Calculated properties

* α-quartz SiO₂ in P3₂21, defect pair of P on the Si site and Ga on the Si site, charge 0, atom: P with 4 O at 1.49 to 1.55 Å, part of the defect: HSE06 ΔSCF on r2SCAN geometries (remark: such values missed their lab check, which had only other elements) ΔEB(P 2p) relative to P_Si (q = +1) -1.43 eV
* amorphous indium gallium zinc oxide (In:Ga:Zn = 4:1:1 in atomic ratio) with interstitial hydrogen, 174-atom sample no. 7: HSE06 + transition-state theory with r2SCAN prefactors (remark: a learned potential made the glass; the activation energy is too high, to judge by measurements; corrected for the glass's own relaxation) log10(D [cm²/s]) (q = +1, T = 100 °C) -15.5, log10(D [cm²/s]) (q = +1, T = 200 °C) -12.5, log10(D [cm²/s]) (q = +1, T = 300 °C) -10.5, log10(D [cm²/s]) (q = +1, T = 400 °C) -9.2
* aqueous reaction between the OH⁻ anion and SiCl₂(OH)-Cl that breaks the Si–Cl bond, 3 further explicit waters, etchant at 1 mol/L, associative path: PBE0-D3(BJ)/SMD//B3LYP-D4 (remark: this method missed its lab check; the change with temperature is unreliable) log10(k_Eyring/s⁻¹) per bond at 80 °C with 1 mol/L etchant 1.9
* wz-AlN:Ca,Si with 16.7% Ca and 16.7% Si as percentages of all cation sites, (0001) film at -1% biaxial strain, one quasi-random Al32Ca8Si8N48 cell, single domain: DFT (r2SCAN) (remark: not checked against measurements) second-order elastic constant C11 326 GPa, second-order elastic constant C12 137 GPa, second-order elastic constant C13 98 GPa, second-order elastic constant C33 301 GPa, second-order elastic constant C44 89 GPa
* interstitial H in amorphous In-Zn oxide (In:Zn = 5:1), 174-atom sample no. 4: HSE06 + transition-state theory with r2SCAN prefactors (remark: a learned potential made the glass; the activation energy is too high, to judge by measurements) log10(D [cm²/s]) (q = +1, T = 100 °C) -19.2, log10(D [cm²/s]) (q = +1, T = 200 °C) -15.6, log10(D [cm²/s]) (q = +1, T = 300 °C) -13.2, log10(D [cm²/s]) (q = +1, T = 400 °C) -11.4
* H monomer on bare GaN(101̄0): r2SCAN+rVV10 (remark: this method missed its lab check on barriers) hopping diffusion barrier E_hop along the lowest-barrier direction 2.062 eV, hopping diffusion barrier E_hop along the next-easiest direction after the easiest 2.423 eV
* gas-phase dissociation AlMe3(AsH3) → AlMe2(AsH3) + CH3: CCSD(T)//ωB97X-D3(BJ) (remark: not checked against measurements) bond dissociation energy (BDE) at 0 K 3.56 eV
* cubic BP, Ta on the B site, with the pure elements as reservoirs: hybrid DFT (HSE06) (remark: a hybrid suits this metal reservoir poorly; not checked against measurements) defect formation energy at mid-gap 5.82 eV, defect charge state q (EF at midgap) 0.00 e, energy of formation for net charge +2 with the electron chemical potential at the VBM 4.55 eV, energy of formation for net charge +1 with the electron chemical potential at the VBM 5.13 eV, energy of formation for net charge 0 with the electron chemical potential at the VBM 5.82 eV
* Rh(CH₃C(O)CHC(CH₂)O)(CO)₂(ads) → Rh(CO)₂(ads) + CH₃C(O)CHC(CH₂)O(ads) on Rh(111): RPBE//rev-vdW-DF2 (remark: DFT didn't follow the whole path) activation energy from the adsorbed reactant 0.90 eV
* clean RuAl(110) slab, Mo atom (bonded to O and 4 Cl, and to Al and Ru of the surface) of intact adsorbed MoOCl4, coverage 1.00 per nm²: r2SCAN+rVV10 (remark: at best metastable, as a reacted form is lower) length of the Mo–O bond 1.90 Å, shortest Mo–Cl bond length 2.30 Å, longest Mo-Cl bond distance 2.65 Å, Mo(adsorbate)-Al(surface) bond distance 2.63 Å, Mo(adsorbate)-Ru(surface) bond distance 2.78 Å, Δz above the uppermost heavy atom of the adsorbate-free surface 2.1 Å
* gas-phase dissociative electron attachment e⁻ + GeH2(PMe3) → GeH(PMe3) + H⁻: ωB97M-V//ωB97X-D3(BJ) (remark: not checked against measurements) thermochemical threshold at 0 K 2.19 eV
* gas-phase reaction cyclo[C(CH2CH3)CH2CH2CH2CH] → cyclo[C(CH2CH3)CH2CH2CHCH] + H: optB88-vdW//PBE0-D3(BJ) (remark: not checked against measurements) ΔrH(298 K) 336.6 kJ mol⁻¹
* an extra Ag atom in amorphous SiO2, charge 0, mean over cells: DD-PBE0 on r2SCAN geometries (remark: not checked against measurements; a learned potential made the glass) barrier for 10 Å migration out of its deepest site 0.96 eV
* amorphous In-Ga-Zn oxide (In:Ga:Zn = 3:1:1), Ga atom (bonded to 5 O at 1.88 to 2.00 Å), defect-free, quenched sample 4: LAK on r2SCAN geometries (remark: such values missed their lab check; a learned potential made the glass) gallium-71 quadrupolar coupling C_Q -10.4 MHz
* C interstitial at the asymmetric Σ27 (1 4̄ 1)/(1̄1 4̄ 5) grain boundary in bcc Mo (θ = 35.4°), site ranked 14 of 67 from the most stable by a learned potential, 0.79 solute atoms per nm²: LAK + Landauer transport (remark: the same calculation in r2SCAN missed its lab check on pure metals' clean boundaries) solute-induced increase in specific grain boundary resistance 0.017 fΩ m², areal resistance 1.01 fΩ m², mean reflection coefficient for electrons arriving from the (1 4̄ 1) grain 54.8 %, mean reflection coefficient for electrons arriving from the (1̄1 4̄ 5) grain 53.9 %, Landauer G/A 0.5365 ×10¹⁵ S/m²
* MgO in Fm-3m, Pt on Mg's site, in its lowest form at each charge: DD-r2SCAN (remark: not checked against measurements) isotropic elastic dipole in charge state +2 with the Fermi level at the VBM (positive for lattice expansion) 5.1 eV
* the reaction SiF2I* → SiF2* + I* on Ru/Si-terminated CsCl-type RuSi(110): harmonic transition-state theory on RPBE//rev-vdW-DF2 log10 kf(200 °C) in s⁻¹ 9.8, log10 kf(300 °C) in s⁻¹ 10.3, log10 kf(400 °C) in s⁻¹ 10.7, log10 of the reverse rate constant in s⁻¹ at 300 °C, per site at unit coverages 9.6
* h-BN-like AlN with 8.33% Yb substitution on the cation sublattice, layers constrained to be planar, stress-free, one quasi-random Al44Yb4N48 cell: HSE06 on r2SCAN+rVV10 geometries (remark: not checked against measurements) energy relative to the wurtzite phase 204.9 meV per formula unit
* stepped Si(001)-(2×1) with rebonded SB steps, H-terminated except at the reaction site, reaction Br* + H* → HBr(g) (recombinative desorption) at the two atoms of the upper terrace's last dimer (Ge-Br and Ge-H), 4.73 nm² cell: HSE06-D3(BJ)//r2SCAN+rVV10 (remark: not checked against measurements) energy of reaction to the separated products 2.36 eV, pre-desorption reaction energy (to adsorbed products) 2.00 eV, product desorption energy 0.37 eV
* aqueous half-reaction [TeO2(OH)4]²⁻ + 2 H⁺ + 2 e⁻ ⇌ [TeO2(OH)2]²⁻ + 2 H2O: DLPNO-CCSD(T)/CBS//B3LYP-D4 plus ωB97M-V/SMD solvation with no outer waters (remark: the same calculation in ωB97M-V/SMD missed its lab check; the method's mean absolute error on like measurements is 0.29 V) E°_red (vs. SHE) 0.90 V
* Pca2_1 ZrO₂ (111) slab in vacuum (5 cation layers), polar axis c, with 2 H2O taken up on each face and 1 × (H⁺ taken off on the positive face and H⁺ added on the negative face) per 46 Å² cell: one-shot HSE06 on r2SCAN+rVV10 orbitals and geometries (remark: not checked against measurements; sensitive to the arrangement of H) IE shift vs. bare film (from bulk Ev, avg. of both faces) -1.11 eV
* gaseous GeCl3(acac), name: (acetylacetonato)trichlorogermane: binary-encounter-Bethe (BEB) theory on Hartree-Fock orbitals with an ωB97M-V threshold (remark: not checked against measurements) electron-impact total ionization cross section (TICS) at 10 eV 0.0362 Å², electron-impact total ionization cross section (TICS) at 12 eV 0.414 Å², electron-impact total ionization cross section (TICS) at 15 eV 2.57 Å², electron-impact total ionization cross section (TICS) at 20 eV 7.66 Å², electron-impact total ionization cross section (TICS) at 30 eV 15.6 Å², electron-impact total ionization cross section (TICS) at 50 eV 22.8 Å²
* wurtzite GaN with Ca on 25% of the cation sites and Si on 25% of the cation sites, stress-free, one quasi-random Ga24Ca12Si12N48 cell: DFT-PBEsol (remark: not checked against measurements) static dielectric constant perpendicular to c at fixed strain 11.86, static dielectric constant parallel to c at constant strain, ε∥^S 12.62
* HCOOH* → HCO* + OH* on W(110): optB88-vdW//rev-vdW-DF2 (remark: the same calculation in rev-vdW-DF2 missed its lab check) activation energy from the adsorbed reactant 0.21 eV, apparent activation barrier, referenced to the gas-phase reactant -1.60 eV